DFT results

Calculations on CH2CCH(CH2)O adsorbed on Ir(100) with rev-vdW-DF2 yield a closest C(ads)–Ir(surf) contact of 2.04 Å, a closest O(ads)–Ir(surf) contact of 1.94 Å, a longest intra-adsorbate C-C bond length of 1.54 Å and an intramolecular C–O bond length of the adsorbed species of 1.41 Å.